Compound, System, Theory, Average Ga–N bond distance to the ligand ring [angstrom], Mean gallium–oxygen distance for inner-sphere water ligands [angstrom], Number of H-bonds donated to outer-shell waters, Number of H-bonds accepted from outer-shell waters
[Ga(C7H6N2)(H2O)5]3+ in water, "octahedral, singlet, ligand bound by 1 ring N, protonated at ring N; ligand, in any protonation state: benzimidazole", B3LYP-D4/C-PCM with 12 explicit outer waters, 2.023, 2.013, 10, 1